First-principles data

crystal	space group	experiment	method	HSE06 electronic dielectric constant
C1 Ca1 F4 K1 Lu1 N2	Pnma	-	HSE06, on the structure from r2SCAN	2.33
F11 Na1 Zn1 Zr2	C2/m	-	HSE06, on the structure from r2SCAN	2.13
K2Mg(SeO3)2	R-3m	-	HSE06, on the structure from r2SCAN	2.78
LiC2O2	I4/m	-	HSE06, on the structure from r2SCAN	2.37
cesium lanthanum double tungstate	P-3m1	-	HSE06, on the structure from r2SCAN	2.57
half-Heusler lithium zinc antimonide	-	-	HSE06, on the structure from r2SCAN	13.81
Ca2 O8 Ti3	C2/m	-	HSE06, on the structure from r2SCAN	4.07
BiTaOF6	P21	-	HSE06, on the structure from r2SCAN	2.70
lithium carbodiimide	I4/mmm	-	HSE06, on the structure from r2SCAN	2.61
B1 Ca1 Lu1 O4	P2<sub>1</sub>/m	-	HSE06, on the structure from r2SCAN	3.03
CaAuCl3	P2/m	-	HSE06, on the structure from r2SCAN+rVV10	2.91
calcium titanium oxide	R-3	CaTiO3 (Pnma): electronic permittivity 6 (square of refractive index)	HSE06, on the structure from PBEsol	4.08
Cs2 F7 Sb1	Fm-3m	-	HSE06, on the structure from r2SCAN	2.20
cubic K2LiAlF6	Fm-3m	-	HSE06, on the structure from r2SCAN+rVV10	2.01